According to HSEsol, MgSnSeTe (#187) has a calculated band gap of 0.00 eV.